crystal, case, functional, remark, specific resistance added to the clean boundary's [fΩ m²], specific resistance [fΩ m²], mean electron reflection probability [%], Landauer conductance per area [×10¹⁵ S/m²]
B at the symmetric Σ9 (114)[1-10] tilt GB in Mo (bcc), "interstitial, 4.75 solute atoms/nm²", LAK + Landauer transport, the same calculation in r2SCAN missed its lab check on pure metals' clean boundaries, 0.179, 1.14, 57.4, 0.5052
Ni at the (221)[1-10] Σ9 STGB of fcc Cu, "substitutional at Cu site, 2.61 solute atoms/nm²", r2SCAN + Landauer transport, this method missed its lab check on pure metals' clean boundaries; the solute hardly binds there; the solute's site lies off the boundary plane; may not be converged, 0.048, 0.297, 25.3, 0.8510
Sn at the (10-11)[1-210] symmetric tilt grain boundary in hcp Ru, "substituting for Ru, 1.52 solute atoms per nm²", r2SCAN + Landauer transport, this method missed its lab check on pure metals' clean boundaries; may not be converged, 0.216, 0.501, 44.9, 0.8957